Computed values

r2SCAN run on amorphous In-Ga-Zn oxide (In:Ga:Zn = 1:1:2), Ga atom (bonded to 4 O; 2.66 Å from the defect) at interstitial H (charge +1; as a hydroxyl; nearest metals Ga at 2.5 Å, Zn at 2.6 Å, Zn at 2.6 Å, Ga at 2.7 Å and In at 2.7 Å) (remark: such values missed their lab check; a learned potential made the glass) finished: ⁷¹Ga C_Q = 8.0 MHz, electric-field-gradient (EFG) asymmetry η = 0.70
HSE06 on r2SCAN geometries run on amorphous oxide with a metal composition of In:Ga:Zn = 4:1:1, Ga atom (bonded to 5 O; 3.59 Å from the defect) at an O vacancy holding one H (charge -1; as H on metal; the missing O was bonded to 2 In, 1 Ga and 1 Zn; nearest metals Zn at 1.8 Å, In at 1.8 Å, Zn at 2.5 Å, In at 2.7 Å and In at 3.5 Å) (remark: such values missed their lab check; a learned potential made the glass; it may ionize in a larger cell; metals trap two of the electrons, and in HSE06 such forms are almost never as stable as charge +1) finished: ⁷¹Ga C_Q = 16.1 MHz
HSE06 on r2SCAN geometries run on amorphous GaZnO_x (Ga/Zn = 5/1), Ga atom (bonded to 5 O; 3.66 Å from the defect) at interstitial H (charge -1; as a hydroxyl; nearest metals Ga at 2.4 Å, Ga at 2.6 Å, Ga at 2.6 Å, Ga at 2.8 Å and Zn at 2.8 Å) (remark: such values missed their lab check; a learned potential made the glass; it may ionize in a larger cell; metals trap two of the electrons, and in HSE06 such forms are almost never as stable as charge +1; includes a lasting rearrangement of the glass) finished: ⁷¹Ga C_Q = 19.0 MHz
HSE06 on r2SCAN geometries run on amorphous InGaO_x (In/Ga = 1/1), Ga atom (bonded to 6 O at 1.88 to 2.17 Å), undefected host, quenched structure no. 3 (remark: such values missed their lab check; a learned potential made the glass) finished: ⁷¹Ga C_Q = 24.0 MHz
HSE06 on r2SCAN geometries run on amorphous In-Ga oxide (In:Ga = 3:1), Ga atom (neighbours O at 1.81, 1.85, 1.86 and 1.86 Å; nearest metal Ga at 3.15 Å; 3.82 Å from the defect) at an O vacancy (charge +2; the missing O was bonded to 3 In and 1 Ga; nearest metals In at 2.4 Å, In at 2.4 Å, In at 2.7 Å, Ga at 3.0 Å and Ga at 3.5 Å) (remark: such values missed their lab check; a learned potential made the glass; includes a lasting rearrangement of the glass) finished: ⁷¹Ga C_Q = -10.8 MHz, electric-field-gradient (EFG) asymmetry η = 0.72
LAK on r2SCAN geometries run on amorphous Ga₂O₃ (a-Ga₂O₃), Ga atom (bonded to 4 O; 3.47 Å from the defect) at an O vacancy (charge +2; the missing O was bonded to 2 Ga; nearest metals Ga at 2.4 Å, Ga at 2.7 Å, Ga at 3.0 Å, Ga at 3.3 Å and Ga at 3.5 Å) (remark: such values missed their lab check; a learned potential made the glass) finished: ⁷¹Ga C_Q = -12.7 MHz
LAK on r2SCAN geometries run on amorphous oxide with a metal composition of In:Ga:Zn = 1:2:1, Ga atom (bonded to 4 O; 3.41 Å from the defect) at an O vacancy (charge +2; the missing O was bonded to 3 Ga; nearest metals Ga at 2.5 Å, Ga at 2.7 Å, Ga at 3.3 Å, Zn at 3.3 Å and Zn at 3.4 Å) (remark: such values missed their lab check; a learned potential made the glass; includes a lasting rearrangement of the glass) finished: ⁷¹Ga C_Q = -21.7 MHz
LAK on r2SCAN geometries run on amorphous InGaZnO4 of low density (5.53 g/cm³), Ga atom (bonded to 4 O; 2.49 Å from the defect) at interstitial H (charge +1; as a hydroxyl; nearest metals Ga at 2.4 Å, Ga at 2.5 Å, In at 2.7 Å, Ga at 2.8 Å and In at 3.5 Å) (remark: such values missed their lab check; a learned potential made the glass) finished: ⁷¹Ga C_Q = -22.7 MHz
HSE06 on r2SCAN geometries run on amorphous InGaO_x (In/Ga = 1/5), Ga atom (bonded to 6 O; 3.66 Å from the defect) at an O vacancy holding one H (charge -1; as H on metal; the missing O was bonded to 1 In and 3 Ga; nearest metals Ga at 1.5 Å, Ga at 2.1 Å, Ga at 2.1 Å, In at 2.3 Å and In at 3.5 Å) (remark: such values missed their lab check; a learned potential made the glass; metals trap two of the electrons, and in HSE06 such forms are almost never as stable as charge +1) finished: ⁷¹Ga C_Q = -16.7 MHz
LAK on r2SCAN geometries run on amorphous Ga-Zn oxide (Ga:Zn = 1:2), Ga atom (bonded to 4 O; 2.88 Å from the defect) at interstitial H (charge -1; as H on metal; nearest metals Zn at 1.6 Å, Zn at 1.8 Å, Ga at 2.8 Å, Ga at 2.9 Å and Ga at 3.1 Å) (remark: such values missed their lab check; a learned potential made the glass; usually not the lowest form at this charge) finished: ⁷¹Ga C_Q = -10.2 MHz
LAK on r2SCAN geometries run on amorphous Ga-Zn oxide (Ga:Zn = 2:1), Ga atom (bonded to 5 O at 1.83 to 2.07 Å), defect-free, quenched sample 2 (remark: such values missed their lab check; a learned potential made the glass) finished: ⁷¹Ga C_Q = 9.3 MHz
HSE06 on r2SCAN geometries run on amorphous oxide with a metal composition of In:Ga:Zn = 4:2:3, Ga atom (with a share of the trapped electrons; neighbours O at 1.87, 1.90 and 1.97 Å; nearest metal In at 2.65 Å; 1.51 Å from the defect) at an O vacancy (charge 0; the missing O was bonded to 1 In and 2 Ga; nearest metals Ga at 1.5 Å, In at 1.7 Å, Ga at 2.9 Å, In at 3.0 Å and Zn at 3.2 Å) (remark: such values missed their lab check; a learned potential made the glass) finished: ⁷¹Ga C_Q = 24.3 MHz, electric-field-gradient (EFG) asymmetry η = 0.83